Calculated properties

ZnTe (P-1)
functional: DFT (PBE)
formation energy per atom: -0.21 eV per atom
experiment: ZnTe (F-43m): formation enthalpy = -28.1 kcal/mol (298 K)

TiFeCo₃Ge₂ (R3m)
functional: r2SCAN meta-GGA
formation energy per atom: -0.28 eV per atom